- clean (110) facet of Mo, reaction [C4H9O3P]H* + MoO2Cl2 → [C4H9O3P]MoO2Cl* + HCl at a full inhibitor layer of butylphosphonic acid (bound by BuPO3H2 → PC4H10O3* + ½ H2; 5.9 per nm²), less one molecule per cell,, 1.54 nm² cell: rev-vdW-DF2//r2SCAN+rVV10 (remark: not checked against measurements; from a constrained structure, not a true saddle; the adsorbed precursor is ionized, so this holds only at about one per cell; the reference layer relaxed to a lower form) E$_a$ from the adsorbed state 2.40 eV
- unimolecular decomposition of CHF=CF to C$_2$F$_2$ + H in the gas phase, parent molecule: 1,2-difluorovinyl radical: PBE0-D3(BJ)//ωB97X-D3(BJ) (remark: not checked against measurements) BDE(0 K) 2.79 eV
- O-precovered Ru(0001) (0.25 ML, hcp sites, 2×2), C atom (bonded to H, 2 C and Hf; one of 10 alike) of intact adsorbed HfCp2Me2, coverage 0.99 per nm²: r2SCAN on r2SCAN+rVV10 geometries (remark: at best metastable, as a reacted form is lower) Bader charge on C in the ground state -0.25 e, range of initial-state C 1s core-level shifts among like atoms (max − min) 0.22 eV
- amorphous InGaZnO4 (cooled at 3 K/ps), Zn atom (bonded to 4 O; 2.67 Å from the defect) at interstitial H (charge +1; as a hydroxyl; nearest metals Zn at 2.4 Å, Zn at 2.4 Å, In at 2.6 Å, Zn at 2.7 Å and In at 2.9 Å): r²SCAN (remark: not checked against measurements; a learned potential made the glass; without the cell's charged background, about 0.2 eV higher per unit of positive charge; with the core hole its sign may differ) initial-state Zn 1s core-level binding energy shift relative to the Zn average in the defect-free film 0.24 eV, initial-state zinc 1s core-electron binding energy minus that of the same atom without the defect 0.10 eV
- rutile SnO$_2$, Bi on the Sn site ($\mathrm{Bi_{Sn}}$), charge +1, atom: Sn with 6 O at 2.05 to 2.09 Å, 3.2 Å from the defect: HSE06 ΔSCF on r2SCAN geometries (remark: such values missed their lab check, which had only other elements) Sn 3d core-electron binding energy shift (ΔCEBE) relative to the pristine lattice 0.42 eV
- amorphous In-Ga-O with In:Ga = 1:5, Ga atom (bonded to 5 O; 2.54 Å from the defect) at interstitial H (charge +1; as a hydroxyl; nearest metals Ga at 2.5 Å, Ga at 2.5 Å, Ga at 2.7 Å, Ga at 2.8 Å and Ga at 3.1 Å): r²SCAN (remark: such values missed their lab check; a learned potential made the glass) ⁷¹Ga quadrupolar coupling constant C_Q 10.7 MHz, electric field gradient asymmetry parameter 0.74
- clean Si(001)-2×1, with one As atom in the nearest like top site that isn't bonded to the site, reaction SiH4(g) → SiH3* + H* (dissociative adsorption) at the two atoms of one dimer (bare Si and bare Si), 2.36 nm² cell: r2SCAN+rVV10 (remark: this method missed its lab check on barriers) activation barrier from the adsorbed state 0.31 eV, ΔE‡ measured from the infinitely separated reactants -0.13 eV, reverse reaction barrier 2.19 eV, overall reaction barrier, maximum energy rise from any state to a subsequent state 0.31 eV
- a-In–Ga–Zn–O with cation ratio In:Ga:Zn = 3:1:2, O atom (bonded to 4 In at 2.11 to 2.36 Å), defect-free, quenched sample 6: r2SCAN with semicore states (remark: such values missed their lab check; a learned potential made the glass) NQCC C_Q for ¹⁷O 1.45 MHz
- loss of one N atom from adsorbed CH$_2$N to the Al/Sc-terminated Al$_3$Sc(111) surface, leaving CH$_2$* and N*: r2SCAN+rVV10//rev-vdW-DF2 (remark: not checked against measurements) Δ$_r$E for separately adsorbed species -0.88 eV
- water-solvated [As(H$_3$SiO$_4$)(OH)$_2$] complex, trigonal pyramidal, singlet, ligand bound by 1 O, protonated at O ×3; ligand, in any protonation state: silicate: ωB97M-V/SMD//B3LYP-D4 with 12 explicit outer waters net IAO charge on the outer-sphere waters 0.17 e
- the gas-phase dissociation WF(OH) → W(OH) + F: B2GP-PLYP-D3(BJ)//ωB97X-D3(BJ) (remark: not checked against measurements; a ground state's spin is unsure) BDE(0 K) 6.42 eV
- vapor-phase abstraction reaction of Ti(CH$_3$)Cl$_3$ with hydrogen atoms producing Ti(CH$_3$)Cl$_2$ and HCl: ωB97X-D3(BJ) ΔS‡ (298 K, 1 bar, doublet path, vs. separated reactants) -83.4 J/(mol K), ZPVE term in the enthalpy barrier for the doublet channel with respect to infinitely separated reactants 6.0 kJ/mol